{"compound": "substrate-free HfO2 film with a thickness of 4 cation layers, cut parallel to the (011) plane of the polar Pca21 crystal", "system": "polarized along c, with F⁻ adsorbates on the positive surface and fluorine substituted for oxygen on the negative, each at a coverage of 1 per 37 Å²", "method": "HSE06 on r²SCAN+rVV10 geometries", "remark": "this method missed its lab check; the k-mesh can miss a band edge", "bulk-based ionization potential (IP) of the positive polar face [eV]": 9.46, "ionisation energy I from bulk Ev at the surface with negative bound charge [eV]": 7.46}
{"compound": "unsupported (-101) nanosheet comprising 8 cationic layers of m-ZrO2 (P21/c)", "system": "after adsorption of 3 HCl per 35 Å² on each of the two surfaces", "method": "one-shot HSE06 on r²SCAN+rVV10 orbitals and geometries", "remark": "this method missed its lab check; sensitive to the arrangement of H; the k-mesh can miss a band edge", "ionisation energy from the bulk band edge (mean of both faces) [eV]": 9.23}
{"compound": "substrate-free Hf0.5Zr0.5O2 film with a thickness of 8 cation layers, cut parallel to the (101) plane of the polar Pca21 crystal", "system": "1:1 replacement of O with NH on both faces, 1 per face per 37 Å² cell, Hf and Zr occupying alternate planes, polar along c", "method": "r²SCAN+rVV10", "remark": "not checked against measurements; sensitive to the arrangement of H; the k-mesh can miss a band edge", "ionization potential of the positively poled surface [eV]": 4.69, "ionization energy (IE) at the face with negative polarization charge [eV]": 6.28, "electron affinity (positive polarization face) [eV]": 1.75, "EA of the negatively polarized surface [eV]": 3.35, "calculated VBM–CBM gap (counting any surface states) [eV]": 2.94}